1. amorphous Si3N4 surface with 4.3 NH2 nm⁻² and 4.3 NH nm⁻², reaction [C4H10O3Si]H* + Ru(EtCp)2 → [C4H10O3Si]Ru(EtCp)* + EtCpH (Ru(EtCp)2 = bis(ethylcyclopentadienyl)ruthenium) at a full inhibitor layer of butyltrihydroxysilane (bound by Si(nBu)(OH)3 + NH2* → SiC4H11O3* + NH3; 3.4 per nm²), less one molecule per cell,, lateral cell area: 1.16 nm²: r2SCAN+rVV10 (remark: not checked against measurements; its edge-sharing tetrahedra may be unusually reactive; one patch of a glass that a learned potential made; the reference layer relaxed to a lower form; the slab has a lower form) saddle-point energy relative to the isolated reactants 1.03 eV, energy barrier with respect to the adsorbed state 2.28 eV, adsorbed-product state energy with respect to the isolated reactants 0.02 eV, energy of the separated products relative to the separated reactants 1.93 eV
2. reaction Co(acac)* → Co(CH3C(O)CHC(CH2)O)* + H* on Si-terminated CoSi2(111), acac: acetylacetonate: harmonic transition-state theory on rev-vdW-DF2 (remark: this method missed its lab check on barriers) log10 k_fwd (s⁻¹) at 200 °C 2.7, log10 k_fwd (s⁻¹) at 300 °C 4.5, log10 k_fwd (s⁻¹) at 400 °C 5.7, base-10 logarithm of the per-site reverse rate constant in s⁻¹ at 300 °C and unit coverages 2.3
3. bare copper(111), HfCl4 adsorbed on a full inhibitor layer of iodoethane (bound by EtI → C2H5* + I*; 2.7 per nm²), less one molecule per cell,, 1.48 nm² surface unit cell, gas-phase pressure of 10 Pa: transition-state theory on r2SCAN+rVV10 (remark: not checked against measurements; with estimated vibrations) log10 of the equilibrium fractional coverage by the intact molecule at 250 °C, ignoring reactions -0.4
4. α-cristobalite SiO2(101) with 4.9 single silanols per nm², C atom (in C7H11HfO2; bonded to 3 H and O) of the adsorbed product of the step O-Hf(MeCp)2(OMe)* + H2O → O-Hf(MeCp)(OH)(OMe)* + MeCpH (earlier: Hf(MeCp)2Me(OMe) binds at O-H and loses Me as CH4), coverage 0.61 per nm²: r2SCAN on r2SCAN+rVV10 geometries (remark: the product may have lower forms) C Bader charge (ground state) 0.46 e, net Bader charge of the core-ionized carbon atom, core-hole charge included -0.55 e, core-hole-induced increase in the adsorbate's Bader electron count (overestimates CT) 0.08